HSE06 on r2SCAN geometries gives a Zn atom (bonded to 4 O at 1.97 to 2.07 Å) in amorphous In-Zn oxide (In:Zn = 1:2) (defect-free, quenched sample 3) (remark: such values missed their lab check; a learned potential made the glass) a C_Q (e²qQ/h) of ⁶⁷Zn of 20.2 MHz.

harmonic transition-state theory on optB88-vdW//rev-vdW-DF2 gives the reaction Sc(acac)3* → Sc(CH3C(O)CHC(CH2)O)(acac)2* + H* on Al/Sc-terminated Al3Sc(111) precovered with 6.9 H per nm² (2.03 nm² cell, acac: acetylacetonate) (remark: the same calculation in rev-vdW-DF2 missed its lab check on clean surfaces' barriers; the search may have missed a lower arrangement of the layer; any barrier to entering the layer is left out; may be too fast, as any rise to the separated fragments isn't counted) a log10 of the probability of reaction per impinging gas molecule at 300 °C, provided the layer does not block it of 0.0.

HISS + transition-state theory with a kT/h prefactor gives a regular Hf-O bond near the interface of orthorhombic HfO2(100) on amorphous SiO2 (0.6 Å into the orthorhombic HfO2 from interface 1, total charge 0, reaction: Hf-O + H2 → Hf-H + H-O) (remark: one path at one site in one model; not checked against measurements) a log10 k_f (k_f in s⁻¹, ZPE-corrected) at 125 °C of -8.7, a log10 k_f (k_f in s⁻¹, ZPE-corrected) at 400 °C of 0.4, a decadic logarithm of the ZPVE-corrected rate constant of the reverse reaction in s⁻¹ at 125 °C of 2.1 and a decadic logarithm of the ZPVE-corrected rate constant of the reverse reaction in s⁻¹ at 400 °C of 6.8.

r2SCAN+rVV10 gives the reaction Ge-O-H* + SiCl4 → Ge-O-SiCl3* + HCl (next cycle's ligand exchange; following O-H* + GeCl4 → O-GeCl3* + HCl and then O-GeCl3* + H2O → O-GeCl2(OH)* + HCl and then O-GeCl2(OH)* + H2O → O-GeCl(OH)2* + HCl and then O-GeCl(OH)2* + H2O → O-Ge(OH)3* + HCl; the grafted Ge is bonded to one O of the surface) on hydroxylated α-cristobalite SiO2(101) (single silanols, 4.9 OH/nm²) (1.63 nm² supercell) (remark: not checked against measurements) a binding energy of the reactant to the surface (negative if bound) of -0.47 eV, a ΔE from infinitely separated reactants to infinitely separated products of -0.42 eV, a reaction energy ΔE at the best site sampled, with reactants and products at infinite separation of -0.57 eV, a relative energy of the adsorbed product state before desorption (separated reactants = 0) of -0.74 eV and a desorption energy of the gas-phase product of 0.31 eV.

HSE06 ΔSCF on r2SCAN geometries predicts that the V_Ge–Hf_Ge complex in α-quartz GeO2 (#152) (charge 0, atom: Hf with 5 O at 1.94 to 2.74 Å, part of the defect) (remark: such values missed their lab check, which had only other elements; the frozen core may make Hf's shifts 10 to 20% too large) has a Hf 4f BE shift referenced to the hafnium-on-germanium defect with charge 0 of 0.42 eV.

r2SCAN+rVV10 gives the reaction H(g) + NH2* → NH* + H2(g) (abstraction by a radical) at a surface C atom at a step's edge on 4H-SiC(0001) with bilayer-height steps and H termination away from the reaction site (next to an H-covered C atom, in-plane cell area 2.62 nm²) (remark: this method missed its lab check on barriers) a barrier height referenced to the adsorbed state of 0.09 eV, a ΔE‡ measured from the infinitely separated reactants of -0.06 eV, a reverse reaction barrier relative to the adsorbed product state of 0.68 eV and a maximum uphill energy along the full pathway through desorption, from any state to any later one of 0.09 eV.

HISS gives the V_O–La_Zr complex in ordered Hf0.5Zr0.5O2 (#7) (1Hf+2Zr-coordinated O site (mean 2.11 Å), net spin polarization 1 μB in the 0 charge state and 0 μB in the -1 charge state) (remark: the host also self-traps holes; such values missed their lab check) a vertical emission energy for radiative hole capture at charge state -1 of 4.31 eV and a vertical optical transition energy for hole ionization at q = 0 of 6.10 eV.

harmonic transition-state theory on RPBE//rev-vdW-DF2 predicts that the reaction Al(N(CH3)2)3* → Al(N(CH3)2)2* + N(CH3)2* on Al-terminated RuAl(100) precovered with 1.9 Me-amd per nm² (1.61 nm² cell, Me-amd: N,N'-dimethylacetamidinate) (remark: may be too fast, as any rise to the separated fragments isn't counted) has a log10 of the probability of reaction per impinging gas molecule at 300 °C, provided the layer does not block it of -15.3.

rev-vdW-DF2//r2SCAN+rVV10 predicts that the etch step *RuF3 + *F → RuF4(g) (the Ru is an adatom, and takes F from the terrace) on Ru(10-10) with 1.1 F per nm² on its terrace (0.92 nm² cell) (remark: not checked against measurements; a higher saddle may lie on the way; its electronic state is in doubt; r2SCAN+rVV10's magnetism here may be an artefact; the open-shell product is less sure) has an effective activation energy E_a,eff (largest uphill climb from any state to a later one, desorption included) of 5.37 eV.

hybrid DFT (HSE06) predicts that Al on Zn's site next to a vacancy of Zn in zinc-blende ZnSe (F-43m) (in its lowest form at each charge) (remark: not checked against measurements) has an acceptor ionization energy (0/−) of 0.41 eV, a pressure derivative of the (0/-1) level position above the valence-band maximum of -26 meV/GPa and a pressure coefficient of E_C − ε(0/-1) of 98 meV/GPa.

r2SCAN ΔSCF on HSE06 geometries gives an O atom (bonded to 2 Si at 1.63 to 1.64 Å with an angle of 150°; 0.0 Å from the defect's centre; 4.2 Å into the amorphous SiO2 from the interface) at an O dangling bond (backed by one Si) (charge 0; spin moment 1 μB; 4.2 Å into the amorphous SiO2 from the interface) in a stack of SiO2 on Si(111) (remark: atoms' shifts narrowly missed their lab check; one small model of the interface; the mean of any spin-split line; atoms move off their sites; the defect has rebonded away from its first site) an O 1s BE shift (reference: mean peak position inside the amorphous SiO2, defect absent) of -0.10 eV.

HSE06 on r2SCAN geometries predicts that an O atom (bonded to 1 In, 1 Ga and 1 Zn at 1.84 to 2.17 Å) in amorphous mixed oxide of indium, gallium and zinc in the atomic proportions 2:1:2 (quenched, defect-free, sample ID 6) (remark: such values missed their lab check; a learned potential made the glass) has a ¹⁷O quadrupole coupling constant (C_Q) of 4.88 MHz.

DFT (PBEsol) predicts that (0001) cleavage through a layer of substitutional Hf on Co sites in Co (#194) (4.78 Hf atoms/nm² (1 per 4 primitive surface cells), charge-neutral supercell, cleaved between atomic layers 1.98 Å apart) has a max. atomic magnetic moment (rigid opening displacement δ = 2.2 Å) of 1.81 μ_B and a maximum local magnetic moment at large rigid separation of 1.80 μ_B.

DFT (PBEsol) gives Ni3Al (#221) (AuCu₃-type structure, shear strain on (111) in [11-2], with all other stresses allowed to relax) a frequency of the softest non-translational phonon mode in a small supercell under 7% shear strain (negative values denote imaginary modes) of 2.98 THz and a frequency of the softest non-translational phonon mode in a small supercell under 10.5% shear strain (negative values denote imaginary modes) of 2.01 THz.

DFT (PBEsol) gives Ag substituting for Ti at the (113) twin boundary in C54 TiSi2 (one solute atom per 0.72 nm², with a the shortest axis and c the longest) (remark: not checked against measurements) a lowest segregation energy, referenced to a substitutional site in bulk TiSi2 (negative values favour segregation) of -1.52 eV.

DFT (r2SCAN) gives the point defect Ca_Ta in Ta2N (#162) a q_Bader(Ca) of 1.18 e, a Ca site moment, m(Ca) of 0 μ_B, a relaxation volume of 5.0 Å^3 and a minimum Ca-N distance of 2.25 Å.

RPBE on rescaled r2SCAN geometries predicts that one oxygen atom introduced into the amorphous Ti38B25N37 structure (single configuration, highest saddle point along the easiest infinite (percolating) pathway, B/Ti/Ti neighbours at 1.39/1.92/1.99 Å, no zero-point correction) (remark: not checked against measurements; a cell of the glass isn't fully settled; the settled glass's own saddles weren't calculated, which makes the barrier unsure; for H in metallic glasses such barriers are mostly above the measured ones; a learned potential made the glass) has an activation energy Q_p for permeation from gaseous triplet O2 on a per-atom basis of -1.39 eV and a diffusion activation energy of 2.56 eV.

PBE0-D3(BJ)/SMD//B3LYP-D4 with no outer waters gives the aqueous conversion of [Sc(H2PO4)2(H2O)4]⁺ (octahedral, singlet, ligand bound by 2 phosphoryl O, protonated at phosphoryl O ×4) to [Sc(H2PO4)2(H2O)5]⁺ (capped trigonal prismatic, singlet, ligand bound by 2 phosphoryl O, protonated at phosphoryl O ×4) (balanced by liquid water; ligand, in any protonation state: phosphate) (remark: not checked against measurements) a standard Gibbs energy change at 25 °C of 12.8 kJ/mol.

HSE06 on r2SCAN geometries predicts that AlAs (space group F-43m) doped with Be to 1.4×10²¹ cm⁻³ (6.25% substitution of Al) (without spin-orbit coupling, periodic arrangement of neutral dopant atoms, undoped bulk r2SCAN cell dimensions) (remark: not checked against measurements) has a band velocity at E_F normalised to the undoped value after correction for band folding by the dopant array of 1.02, a spectral weight of the band crossing E_F after unfolding of 95 %, a projection of the band onto Be atoms at the Fermi surface of 2.2 % and a replaced-atom character of the undoped band at the Fermi surface of 1.1 %.

harmonic transition-state theory on RPBE//rev-vdW-DF2 gives COH(ads) → OH(ads) + C(ads) on Rh(100) a log10 k_f(200 °C) in s⁻¹ of 0.1, a log10 k_f(300 °C) in s⁻¹ of 2.2, a log10 k_f(400 °C) in s⁻¹ of 3.7 and a lg(k_rev/s⁻¹) at 300 °C, site-normalised, unit coverages of 0.6.

B2GP-PLYP-D3(BJ)//ωB97X-D3(BJ) gives the gas-phase ion-pair formation e⁻ + Co(NH2)(iPr-amd) → Co(NH2)⁻ + iPr-amd⁺ (rearranged) + e⁻ (iPr-amd: N,N'-diisopropylacetamidinato) (remark: not checked against measurements) an E_th (thermochemical, 0 K) of 8.72 eV.

r2SCAN on HSE06 geometries gives the Si_Al–Ge_Al complex in AlN (charge -1, spin 1/2, about Cs symmetry, nucleus: Al with 4 N at 1.83 to 1.95 Å, 3.24 Å from the atom with the most spin, mean of 2 alike) (remark: this charge is never the stable one) a ²⁷Al quadrupolar coupling constant of 3.46 MHz and a spin-up minus spin-down electron count in the atom's Voronoi cell of 0.005 electrons.

r2SCAN ΔSCF on r2SCAN+rVV10 geometries predicts that a C atom (in C7H9Ru; bonded to 2 H and 2 C) of the adsorbed product of the step Ru(EtCp)2 → Ru(EtCp)* + EtCp* on adsorbate-free Ir (111) facet (adsorbed at a surface density of 0.98 × 10¹⁴ per cm²) (remark: its lab check passed, but had no case like this; the product may have lower forms) has a C 1s core-level binding energy (CLBE, Fermi-level reference, aligned to one measured peak) of 284.82 eV.

DFT (r2SCAN) predicts that an O atom (bonded to 1 In and 3 Zn; 3.44 Å from the defect) at an O vacancy with one H 2.6 Å away (charge -1; as H on metal; the missing O was bonded to 3 In and 1 Zn; the metals nearest to the vacant site are In at 1.8 Å, Zn at 2.3 Å, In at 2.3 Å, In at 2.6 Å and Zn at 2.8 Å) in amorphous mixed oxide of indium, gallium and zinc in the atomic proportions 2:1:3 (remark: not checked against measurements; a learned potential made the glass; it may ionize in a larger cell; metals trap two of the electrons, and in HSE06 such forms are almost never as stable as charge +1; without the cell's charged background, about 0.2 eV higher per unit of positive charge; with the core hole its sign may differ) has an O 1s BE shift (initial state only) vs. mean O BE of the defect-free film of 0.49 eV and an initial-state O 1s core-level binding energy shift relative to the same atom in the defect-free structure of 0.26 eV.

rev-vdW-DF2 gives SiH3N(CH3)2* on PF3-precovered Si-terminated t-MoSi2(112) (4.0 PF3 per nm²) (surface cell area 1.24 nm²) (remark: the surface itself rearranges; the layer rearranges into a lower form than its reference; an adsorbed state may be short-lived; the layer has a lower arrangement that the search missed; the search may have missed a lower arrangement of the layer) a total net Bader charge summed over the adsorbate atoms of 0.16 e, an adsorption-induced work function change of -0.69 eV and a harmonic ν_max of the adsorbate of 3035 1/cm.

DD-RSH-CAM gives the point defect Rh_Ti in rhombohedral BaTiO3 (#160) (remark: this charge state isn't settled) a nearest-neighbor Rh-O distance (charge state +5) of 1.86 Å and an off-center distance of the Rh dopant, charge state +5 of 0.14 Å.

DFT (r2SCAN) predicts that Pd_i diffusion in ZrSi2 (#63) (lattice parameters ordered b > a > c) (remark: not checked against measurements) has a migration energy in the (010) plane of 2.45 eV, an upper limit on the migration energy for diffusion in all three dimensions of 5.00 eV and a highest saddle-point energy along the Pd diffusion path relative to bulk Pd of 2.22 eV.

binary-encounter-Bethe (BEB) theory on G0W0 levels//ωB97X-D3(BJ) predicts that gaseous YHCl2 (name: dichlorohydridoyttrium) (remark: not checked against measurements) has a Maxwell-averaged electron ionisation rate coefficient ⟨σv⟩ at T_e = 2 eV of 3.4e-16 m³/s, a Maxwell-averaged electron ionisation rate coefficient ⟨σv⟩ at T_e = 3 eV of 3e-15 m³/s, a Maxwell-averaged electron ionisation rate coefficient ⟨σv⟩ at T_e = 5 eV of 1.9e-14 m³/s and a Maxwell-averaged electron ionisation rate coefficient ⟨σv⟩ at T_e = 10 eV of 9.5e-14 m³/s.

DFT (r2SCAN) gives an O atom (neighbours Ga at 1.85 Å (which has 4 O), Ga at 1.89 Å (5 O), Ga at 1.94 Å (5 O); 2.37 Å from the defect) at an O vacancy with one H 4.3 Å away (charge +1; as H on metal; the missing O was bonded to 1 In and 2 Ga; the metals nearest to the vacant site are Ga at 1.9 Å, In at 2.0 Å, Ga at 2.3 Å, In at 2.9 Å and Ga at 3.5 Å) in amorphous In-Ga oxide (In:Ga = 1:2) (remark: such values missed their lab check; a learned potential made the glass) a ¹⁷O quadrupole coupling constant (C_Q) of 5.61 MHz and an asymmetry parameter of the nuclear quadrupole interaction of 0.37.

LAK on r2SCAN geometries predicts that a Zn atom (bonded to 4 O; 2.62 Å from the defect) at interstitial H (charge +1; as a hydroxyl; nearest metals In at 2.6 Å, Zn at 2.6 Å, In at 2.7 Å, In at 2.7 Å and In at 3.0 Å) in amorphous In-Zn mixed oxide with a molar In-to-Zn ratio of 2:1 (remark: such values missed their lab check; a learned potential made the glass; includes a lasting rearrangement of the glass) has a C_Q (e²qQ/h) of ⁶⁷Zn of 41.2 MHz.

r2SCAN+rVV10 predicts that a rearranged form of bare monoclinic ZrO2(001), after replacing 11.2 O per nm² by S (1.07 nm² cell) (remark: a rebuilt layer, which a real surface needn't reach) has a number of back bonds broken in the simulation cell of 6.

HISS gives a vacant O site with S introduced at the defect near the boundary between Si4O5N2 and (001)-oriented Si (in the amorphous Si4O5N2, 0.3 Å away from interface 1) (remark: one site in one model; not checked against measurements) a passivation reaction energy (negative if exothermic) exchanging atoms with orthorhombic S8 (Fermi level at mid-gap of Si) of -1.26 eV and a ΔE_pass for H2S → H2 passivation (exothermic < 0), E_F at midgap of Si of -0.76 eV.